First-principles data

Crystal, Symmetry, Method, Range of the plasma energy ħω_p over all directions (highest minus lowest) [eV]
trigonal Na2CoTe2F, "P-3m1, no. 164", r2SCAN+rVV10, 1.31
tetragonal Nd2SbTe3, "P-4m2, no. 115", r2SCAN+rVV10, 5.29
orthorhombic NdTmSbTe3, "Pmm2, no. 25", r2SCAN+rVV10, 5.46
monoclinic NdYSbTe3, "Pm, no. 6", r2SCAN+rVV10, 4.82
trigonal CsNb6Se8, "P-3, no. 147", r2SCAN+rVV10, 3.08
hexagonal KCu4P2, "P63/mmc, no. 194", r2SCAN+rVV10, 4.79
tetragonal LuTa3C3N, "P4/nmm, no. 129", "derived from a sum over the Fermi surface (r2SCAN on LDA's structure, without spin-orbit coupling)", 3.23
orthorhombic CaTe2Br, "Cmcm, no. 63", "derived from a sum over the Fermi surface (r2SCAN on LDA's structure, without spin-orbit coupling)", 8.10
orthorhombic KTa2S4, "Pmm2, no. 25", r2SCAN+rVV10, 2.67